DFT results

the Bethe-Salpeter equation (on r2SCAN's bands, from G0W0's gap), with any spin-orbit correction run on Li2MgTaNb3O8 (R-3m, #166), gap: G0W0 finished: lowest bright exciton energy (incl. any SOC shift) = 2.32 eV